Simulation summary

According to r2SCAN, cubic ClCs$_{3}$O$_{4}$Te [P-43m] has an electron effective mass of 0.69 m₀.